First-principles data

Formula	Symmetry	Method	Calculated band-gap energy [eV]
Fr2Np2O7	C2/m	HSE06 hybrid DFT	3.14